Computed values

With r2SCAN with HSE06 band edges, we obtain for Sn on Ge's site in Mg2SnGeN4 in Pmn21 (in equilibrium with the phases into which the crystal would decompose) a defect formation energy at mid-gap of 0.12 eV. With hybrid DFT (HSE06), we obtain for Nb_{W} in Cu₂WO₄ in P1̄ (Wyckoff site 2i, x = 0.35, y = 0.64, z = 0.77) (remark: further charges may be stable) a (−1/0) defect level above the top of the valence band of 0.75 eV and a (−1/0) defect level below the bottom of the conduction band of 1.59 eV. With DFT (r2SCAN), we obtain for the (112) facet of scheelite-type yttrium orthovanadate (top layer O, then O, from the bulk band edges) a CBM depth below vacuum of 4.43 eV. Calculations on a neutral V vacancy in VPd6Cu in P4/mmm (V-rich) with DFT (r2SCAN) yield an energy of formation with atoms fixed at their unrelaxed positions of 2.58 eV and a total magnetic moment change ΔM of 1.3 Bohr magnetons.